Computed values

PBEsol gives the (100) tetragonal GaRh2CaSi surface (space group P4/nmm) (8.2 Å film) a density of states within about 0.2 eV of the Fermi energy of 0.420 states/eV per atom. HSE06 gives the neutral O vacancy (site 1 of 2) in monoclinic Zr8NO3 (space group C2/m) (36-atom cell, from the pure elements) (remark: doubtful: it includes the strain energy of another functional's geometry) a defect formation enthalpy ΔH_f of 5.36 eV. MACE-MPA-0+D3(BJ) (machine-learned potential) gives monoclinic AgYSSe (space group P21) a compression modulus of 63 GPa. SCAN+rVV10 predicts that a neutral Sc interstitial in ScHfZr6 (space group Amm2) (32-atom cell) has a density of states within about 0.4 eV of the Fermi energy of 0.997 states/eV per atom. r²SCAN predicts that monoclinic La4MgCaS6 (space group P2/m) has a density of states within about 0.4 eV of the Fermi energy of 0.354 states/eV per atom. HSE06 predicts that the (11-20) rhombohedral SnGe4S3Te2 surface (space group R3m) (6.0 Å film) has an ionization potential of 4.84 eV. LDA+U predicts that Co incorporated on the Li sublattice in layered NbLiO2 (1 in 8) has a total magnetization of the cell of 2 μ_B and a highest spin moment of any atom of 1.926 μ_B. HSE06 gives tetragonal CuFe4Hf5 (space group P4/mmm) (remark: doubtful: it includes the strain energy of another functional's geometry) a ΔH_f of 0.07 eV atom⁻¹. r²SCAN gives BaNiGa2 (space group P21/m) a density of states within about 0.4 eV of the Fermi energy of 0.563 states/eV per atom. BLYP gives the (100) tetragonal VK3O4 surface (space group I-42m) (13.9 Å film) (remark: doubtful: it includes the strain energy of another functional's geometry) a surface energy σ of 0.40 J/m2. AM05 predicts that cubic BiAgSr (space group F-43m) has a calculated VBM–CBM gap of 0.00 eV. HSE06 predicts that a neutral S-on-Te antisite defect (site 3 of 5) in trigonal Cd5MgSTe5 (space group P3m1) (36-atom cell, from the pure elements) (remark: doubtful: it includes the strain energy of another functional's geometry) has a defect formation enthalpy ΔH_f of -0.26 eV. vdW-DF3-opt2 predicts that the (010) monoclinic Ba6NO3F2 surface (space group C2/m) (17.6 Å film) has a density of states within about 0.2 eV of the Fermi energy of 0.271 states/eV per atom. r²SCAN predicts that the (110) surface of VRhNiZn (space group P4mm) (3.8 Å film) has a work function of 4.53 eV. HSE06 predicts that the neutral Be vacancy in trigonal Be2MgP2 (space group P-3m1) (45-atom cell, from the pure elements) (remark: doubtful: it includes the strain energy of another functional's geometry) has a defect formation enthalpy ΔH_f of 2.63 eV. HSE12 gives a neutral Zn-on-In antisite defect in monoclinic In2ZnMg5 (space group C2/m) (32-atom cell) a density of states within about 0.4 eV of the Fermi energy of 0.324 states/eV per atom.